compound	space group	method	result
Sc₆Rh₇Al₁₆	Fm3̄m, cubic	DFT (r2SCAN)	L* (CIELAB colour) 73; CIELAB a* (+ red, − green) -1; b* value 2; chroma C* 2
MgTa₆C₃S₆	C2/m, monoclinic	DFT (r2SCAN)	L* (CIELAB colour) 60; CIELAB a* (+ red, − green) 0.00; b* value -11; chroma C* 11
pyrite FeS2	Pa-3	hybrid DFT (HSE06)	calculated bandgap energy 2.23 eV
Zn₂Ti₂SnO₇	Cmcm, orthorhombic	r2SCAN shifted to the HSE06 gap	refractive index in the long-wavelength limit 2.10; high-frequency dielectric constant 4.41; real part of the complex refractive index at 589 nm 2.18; birefringence in the long-wavelength limit 0.146; birefringence value (Δn) at λ = 589 nm 0.164; Abbe no. 19